Calculations on the Pt-Co compound PtCo3 (Pm-3m) with PBEsol yield a V/N of 11.7 Å³/atom.